With r2SCAN, we obtain for MoNbTaW [Cmm2, No. 35] (remark: doubtful) a density of states N(E) averaged over approximately EF ± 0.4 eV of 0.673 states/eV per atom.
Calculations on CaAgGe2 [Pnma] with PBEsol yield a density of states N(E) averaged over approximately EF ± 0.4 eV of 0.281 states/eV per atom.
With PBEsol, we obtain for a neutral Ni vacancy (site 2 of 2) in AsMgNi2O6 [R3, No. 146] (40-atom simulation cell) a density of states N(E) averaged over approximately EF ± 0.4 eV of 0.258 states/eV per atom, a degree of spin polarisation around EF of 28.30 %, a net magnetic moment of the simulation cell (spin only) of 7.777 μB and a largest local spin magnetic moment μ_spin of 1.307 μB.
Calculations on Mg2ZrFeRh4 [P4/mmm] with PBEsol yield a density of states N(E) averaged over approximately EF ± 0.4 eV of 0.383 states/eV per atom, a degree of spin polarisation around EF of -8.42 % and a largest local spin magnetic moment μ_spin of 3.147 μB.
With HISS, we obtain for a neutral Ni-on-Ti antisite defect in AlNi2Ti [P63/mmc, No. 194] (32-atom simulation cell) a density of states N(E) averaged over approximately EF ± 0.4 eV of 0.438 states/eV per atom.
Calculations on AlPd14Zn [P4/mmm, No. 123] with r2SCAN-L yield a density of states N(E) averaged over approximately EF ± 0.4 eV of 1.099 states/eV per atom.
Calculations on La2Mg [I4/mmm, No. 139] with HSE06 yield a density of states N(E) averaged over approximately EF ± 0.4 eV of 0.990 states/eV per atom.
Calculations on an Au dopant on a Pt site in Ge4PdPt [R-3m, No. 166] (1 of 4 replaced) with N12 yield a density of states N(E) averaged over approximately EF ± 0.4 eV of 0.436 states/eV per atom.
Calculations on IrSc4Zn3 [P4/mmm, No. 123] with rev-vdW-DF2 yield a density of states N(E) averaged over approximately EF ± 0.4 eV of 0.657 states/eV per atom.
With HSE06, we obtain for a neutral Ba vacancy in AuBa2F2Te2 [P-4m2, No. 115] (28-atom simulation cell) a density of states N(E) averaged over approximately EF ± 0.4 eV of 0.408 states/eV per atom.
Calculations on a Hf dopant on a Ta site (site 2 of 2) in C8Nb3Ta5 [P4/mmm, No. 123] (1 of 10 replaced) with r2SCAN yield a density of states N(E) averaged over approximately EF ± 0.4 eV of 0.314 states/eV per atom.
Calculations on a Cd dopant on a Mg site (next to 12 Mg) in Mg3RuSc2 [P4/mmm, No. 123] (1 of 27 replaced) with SOGGA yield a density of states N(E) averaged over approximately EF ± 0.4 eV of 0.461 states/eV per atom.
With r2SCAN+D3(BJ), we obtain for a neutral Mo vacancy (site 3 of 3) in Mo3S6Se2Ti [Pm, No. 6] (24-atom simulation cell) (remark: doubtful: the cell, or its vacuum, may be too small for this result) a density of states N(E) averaged over approximately EF ± 0.4 eV of 0.446 states/eV per atom.
Calculations on a neutral Hf vacancy (site 2 of 4) in Hf4SSe3Te4 [Pm, No. 6] (24-atom simulation cell) with r2SCAN+D3(BJ) (remark: doubtful: the cell, or its vacuum, may be too small for this result) yield a density of states N(E) averaged over approximately EF ± 0.4 eV of 0.316 states/eV per atom.
With SOGGA11, we obtain for a neutral As-on-Cu antisite (site 2 of 2) in Zr2Cu2GeSiAs2 [P-4m2] (32-atom cell) a density of states N(E) averaged over approximately EF ± 0.4 eV of 0.277 states/eV per atom.
Calculations on Ta5Mo [Cmmm] with r2SCAN yield a density of states N(E) averaged over approximately EF ± 0.4 eV of 1.115 states/eV per atom.
Calculations on Mo2Te8VW [Pmm2, No. 25] with rVV10 yield a density of states N(E) averaged over approximately EF ± 0.4 eV of 0.406 states/eV per atom, a degree of spin polarisation around EF of -11.79 % and a largest local spin magnetic moment μ_spin of 0.762 μB.
With r2SCAN, we obtain for a neutral Pd-on-Nb antisite defect in Nb2Pd9Zn [P4/mmm, No. 123] (24-atom simulation cell) (remark: doubtful: the average over energy may be far from the value at the Fermi level itself, and can even change the other way) a density of states N(E) averaged over approximately EF ± 0.4 eV of 0.606 states/eV per atom.
With r2SCAN+rVV10, we obtain for a Zn dopant on a Ga site in BaGa2Ir [P63/mmc, No. 194] (1 of 16 replaced) a density of states N(E) averaged over approximately EF ± 0.4 eV of 0.644 states/eV per atom.
Calculations on a neutral Ta-on-Nb antisite defect (site 2 of 2) in Nb2S8TaW [R3m, No. 160] (36-atom simulation cell) with r2SCAN+D3(BJ) yield a density of states N(E) averaged over approximately EF ± 0.4 eV of 0.501 states/eV per atom.
Calculations on Rh5V3 [Amm2, No. 38] with r2SCAN+rVV10 yield a density of states N(E) averaged over approximately EF ± 0.4 eV of 0.952 states/eV per atom.
With M06-SX, we obtain for Sb2ScY [R-3m, No. 166] a density of states N(E) averaged over approximately EF ± 0.4 eV of 0.104 states/eV per atom.
Calculations on a Zn dopant on a Sn site in Al5Ba4CaSn [P-6m2, No. 187] (1 of 4 replaced) with PBEsol yield a density of states N(E) averaged over approximately EF ± 0.4 eV of 0.467 states/eV per atom.
With SG4, we obtain for InOSr3 [Pm-3m, No. 221] a density of states N(E) averaged over approximately EF ± 0.4 eV of 0.649 states/eV per atom.
Calculations on AgAl5 [P3m1, No. 156] with HSE06 yield a density of states N(E) averaged over approximately EF ± 0.4 eV of 0.317 states/eV per atom.
With r2SCAN, we obtain for a neutral Ag vacancy (site 2 of 4) in Ag5Cu3 [P-4m2, No. 115] (32-atom simulation cell) a density of states N(E) averaged over approximately EF ± 0.4 eV of 0.278 states/eV per atom.
Calculations on a Sb dopant on a Nb site (site 1 of 2) in a sheet of Nb2Se3 (1 of 14 replaced) with HISS (remark: doubtful: the average over energy may be far from the value at the Fermi level itself, and can even change the other way) yield a density of states N(E) averaged over approximately EF ± 0.4 eV of 0.144 states/eV per atom.
With r2SCAN, we obtain for Ga4Ir3PtSr2 [P-4m2, No. 115] a density of states N(E) averaged over approximately EF ± 0.4 eV of 0.353 states/eV per atom.
Calculations on Cu3Pd3Pt [R-3, No. 148] with r2SCAN yield a density of states N(E) averaged over approximately EF ± 0.4 eV of 0.877 states/eV per atom.
With optPBE-vdW, we obtain for C substituting for Ge (site 2 of 6) in Sn3Ge6Si [Cm] (1 in 18) a density of states N(E) averaged over approximately EF ± 0.4 eV of 0.108 states/eV per atom.
With HISS, we obtain for LaFeIn5 [P4/mmm] (remark: not the ground state; doubtful: the cells may be in different spin or electronic states, so their differences needn't come from the stated change) a density of states N(E) averaged over approximately EF ± 0.4 eV of 0.426 states/eV per atom, a degree of spin polarisation around EF of -13.48 % and a largest local spin magnetic moment μ_spin of 3.213 μB.
Calculations on Ir4Rh4Zn4Al3In [P-42m] with r2SCAN+SOC (remark: doubtful) yield a density of states N(E) averaged over approximately EF ± 0.4 eV of 0.294 states/eV per atom.